Simulation summary

AgCdAsS4 (space group I-4) / RS-DDH / computed direct gap Eg,dir 2.923 eV